Simulation summary

HSE06@PBE predicts that MgZnAl4S8 (F-43m) has a computed band gap of 3.46 eV. PBEsol+D3(BJ) gives LiBC (P63/mmc) a computed band gap of 0.79 eV. r²SCAN gives Pb₃GeSe₄ (P4/mmm) a computed direct band gap of 0.432 eV. GGA-PBEsol predicts that NiCo₃Fe₄ (P4/mmm) (+3.38% shear strain between [100] and [001]) has an average distance from each atom to its closest neighbor of 2.395 Å, a shortest Co–X distance (X in the first shell) of 2.387 Å and a longest Co–X distance (X = first-shell neighbor) of 2.457 Å. PBE+U predicts that In2Mn4O9 (C2/m) has a unit-cell edge length a of 17.44 Å, a cell parameter along the b axis of 3.629 Å, a lattice parameter c of 13.03 Å and a β (conventional cell) of 113.8 degrees. PET-MAD-S 1.6 (machine-learned potential) predicts that Pb₂CGe (R3m) has a C44 of 22.93 GPa. LDA predicts that Al3PAsSb (Imm2) (on the lattice of Ga3PAsSb) has an average distance from each atom to its closest neighbor of 2.431 Å and a mean Al-site bond distance (CN = 4) of 2.463 Å. LDA gives AlB2N3 (P63/mcm) an average volume per atom of 10.6 Å³/atom. GGA-PBEsol gives Ga₂PdLi (Fm-3m) a N(E) within ~0.2 eV of E_F of 0.230 states/eV per atom and a mean magnitude of the group velocity on the Fermi surface of 10.54 10⁵ m/s. LDA gives Ge₃Si₃N₈ (Pm) (-1.5% uniaxial strain along [010]) (remark: doubtful) a conduction-band effective mass of 0.49 m_e. SCAN predicts that a sheet of ZnMgCl₄ has a conduction band minimum below the vacuum level of 3.23 eV. r²SCAN gives PbTiBa₂O₆ (Amm2) a conduction-band effective mass of 0.46 m_e.